Calculated properties

trigonal Ti2Mo2AlC3 in P3m1
functional: r2SCAN-L
remark: doubtful: it includes the strain energy of another functional's geometry
formation energy from the elements: -0.5 eV/atom

NiTeS, sheet
functional: r2SCAN
theoretical energy separation between the highest filled and lowest empty states: 0.000 eV

orthorhombic NbBr2I2 in Immm, S(I) (site 1 of 2), 1 in every 16 substituted
functional: LDA
total magnetization of the cell: 0.999 μB
maximum local spin moment: 0.286 μB

Sr2GaGeN in P21/m
functional: SOGGA11
G_VRH: 30.08 GPa
VRH-averaged elastic modulus E: 72.64 GPa
ν_VRH: 0.207
polycrystalline longitudinal sound velocity: 4.279 km s⁻¹
transverse acoustic velocity vT in polycrystalline form: 2.600 km s⁻¹
θD from the mean sound velocity: 293.5 K